Computed values

Compound	Space group	System	Method	Remark	Result
GaInO4Zn	R3m	P on the O site (P_O), ordered model, (3 Ga + 1 Zn)-coordinated O site, charge +1, P relaxed off the site, no free-carrier scattering, 1e20 defects/cm³	HSE06 (partly with r²SCAN force constants) + T-matrix and Boltzmann transport	the same calculation in r2SCAN missed its lab check on dopants that give free carriers; the real, disordered material conducts heat much less well	average phonon-defect relaxation rate 1/τ at 1.5 THz, mass mismatch only 0.022 ns⁻¹
4H-CSi	-	Re on the C site (Re_C), 4H polytype, quasi-cubic (k) C site, charge +3, Re relaxed off the site, no free-carrier scattering, 1e20 defects/cm³	r²SCAN + T-matrix and Boltzmann transport	this method missed its lab check on dopants that give free carriers	average phonon-defect relaxation rate 1/τ at 2 THz, mass mismatch only 4.5 ns⁻¹; average phonon-defect relaxation rate 1/τ at 3 THz, mass mismatch only 56 ns⁻¹; average phonon-defect relaxation rate 1/τ at 4 THz, mass mismatch only 740 ns⁻¹; average phonon-defect relaxation rate 1/τ at 6 THz, mass mismatch only 150 ns⁻¹; average phonon-defect relaxation rate 1/τ at 8 THz, mass mismatch only 63 ns⁻¹; average phonon-defect relaxation rate 1/τ at 12 THz, mass mismatch only 80 ns⁻¹